{"compound": "TaNbMoP₃", "space_group": "No. 156", "system": "Hf incorporated on the Ta sublattice (HfTa), 1 in 4", "method": "SCAN", "remark": "doubtful: it includes the strain energy of another functional's geometry", "substitution energy [eV]": -0.58}
{"compound": "SrBi₂O₄", "space_group": "No. 12", "system": "K incorporated on the Sr sublattice (KSr), 1 in 4", "method": "PET-OMat-S (machine-learned potential)", "remark": "doubtful: it includes the strain energy of another functional's geometry", "substitution energy [eV]": 4.61}
{"compound": "thortveitite-type lutetium pyrosilicate", "system": "S incorporated on the O sublattice (SO) (site 3 of 3), 1 in 28", "method": "PBEsol", "remark": "doubtful: the cell isn't fully relaxed", "substitution energy [eV]": 4.04}
{"compound": "SnSi₄C₅", "space_group": "No. 8", "system": "B incorporated on the C sublattice (BC) (site 2 of 5), 1 in 15", "method": "PBEsol", "substitution energy [eV]": 1.47}
{"compound": "HfZr₃Bi₄", "space_group": "No. 59", "system": "Sn incorporated on the Bi sublattice (SnBi) (site 1 of 3), 1 in 16", "method": "r2SCAN+rVV10", "substitution energy [eV]": 0.14}
{"compound": "In₃Al₄As₄Sb₃", "space_group": "No. 8", "system": "Ge incorporated on the Al sublattice (GeAl) (site 4 of 4), 1 in 12", "method": "r2SCAN+SOC", "remark": "doubtful: it includes the strain energy of another functional's geometry", "substitution energy [eV]": 1.34}
{"compound": "LaRu₂Sb₂", "space_group": "No. 67", "system": "Mn incorporated on the Ru sublattice (MnRu) (5-fold site), 1 in 12", "method": "PBEsol", "substitution energy [eV]": 0.67}
{"compound": "InAlO₃", "space_group": "No. 146", "system": "Sn incorporated on the Al sublattice (SnAl) (site 2 of 2), 1 in 8", "method": "PBEsol", "substitution energy [eV]": 4.80}
{"compound": "Nb₂AlC MAX phase", "system": "As incorporated on the Nb sublattice (AsNb), 1 in 16", "method": "r2SCAN", "substitution energy [eV]": 4.34}
{"compound": "Ag₅PO₄Se", "space_group": "No. 129", "system": "Si incorporated on the P sublattice (SiP), 1 in 4", "method": "PBEsol", "substitution energy [eV]": 0.12}
{"compound": "Mg₂Hf₂Ti", "space_group": "No. 139", "system": "Cu incorporated on the Mg sublattice (CuMg), 1 in 10", "method": "HSE06", "substitution energy [eV]": 0.26}
{"compound": "Y₂Sc₅AlN₈", "space_group": "No. 12", "system": "C incorporated on the N sublattice (CN) (next to 4 Sc and 2 Y), 1 in 16", "method": "r2SCAN", "substitution energy [eV]": 4.05}